Computed values

Within r²SCAN, Mg₂La₄IrRh₅Ga₈ [Fmm2] is found to have a mean bond length at the Rh site for 5-fold coordination of 2.602 Å.